DFT results

crystal, space group, functional, remark, formation energy [eV atom⁻¹], observed
BeInAlTeSe3, P1, r2SCAN, -, -0.77, -
HfTi2PtS8, C2/m, vdW-DF-cx, doubtful: it includes the strain energy of another functional's geometry, -1.21, -
Mg3Rh3Ge, R-3m, AM05, -, -0.47, -
Ti2TaSn, P4/mmm, RPA@r²SCAN, -, -0.28, -
Al5P2AsSb2, I-4m2, GAM, -, 0.25, -
Mg3AlGaSe6, R3m, BLYP, -, -1.09, -
WMoIrAl, F-43m, r2SCAN, -, -0.32, -
In2OTe2, I4_1md, HSE06, -, -0.58, -
La2PdCu, Amm2, mBEEF, doubtful: it includes the strain energy of another functional's geometry, -0.56, -
Ba2ScAsO6, Fm-3m, SCAN, doubtful: it includes the strain energy of another functional's geometry, -2.91, -
TiVW2N4, Pmm2, r2SCAN, -, -0.93, -
ZrRuGa, Imma, HSE06, doubtful: it includes the strain energy of another functional's geometry, -0.61, -
Mg3Pt2Au, P4/mmm, OFR2, -, -0.75, -
LiBaP, P6_3/mmc, MACE-MPA-0 (machine-learned potential), -, -0.92, -
Mg2CdO3, P4_2/mmc, r2SCAN, -, -2.21, -
ScZnGaAl, Pmmm, MS-PBEl, doubtful: it includes the strain energy of another functional's geometry, -0.47, -
MgCd3Se3S, R3m, r2SCAN, -, -0.96, -
LiSnH, P2_1/m, PET-MAD-S 1.6 (machine-learned potential), -, -0.10, -
SrSbAs, P3m1, SevenNet-l3i5 (machine-learned potential), doubtful, -0.58, -
Ga2B2N2SbAs, Cm, BEEF-vdW, -, 0.01, -
CsRbAlGaS4, C2, optB88-vdW, -, -1.46, -
GaAl2Sb3, Pmn2_1, r2SCAN, -, -0.25, -
LiAgCl2, P-4m2, PET-MAD-S 1.6 (machine-learned potential), -, -1.35, -
Zr2TaRu6In3, Cmmm, rev-vdW-DF2, doubtful: it includes the strain energy of another functional's geometry, -0.33, -
Nb2AuC, R-3m, GAM, -, -0.11, -
ZnSnSSe, P2/m, PBEsol, -, -0.42, -
In3B2NP4, R3m, PBEsol+D3(BJ), doubtful: it includes the strain energy of another functional's geometry, 0.14, -
GaAlPSb, R3m, HSE06, doubtful: it includes the strain energy of another functional's geometry, -0.38, -
AuAg, P-6m2, r2SCAN, -, -0.05, "Ag0.5Au0.5 (alloy, Fm-3m): formation enthalpy = -0.95 kcal/mol (solid solution)"
Pb2HgSeTe2, P1, AM05, doubtful: it includes the strain energy of another functional's geometry, -0.29, -
Ga4AlAs2N3, P1, HSE06, doubtful: it includes the strain energy of another functional's geometry, -0.42, -
AlB3N3P, R3m, MACE-MPA-0 (machine-learned potential), -, -0.60, -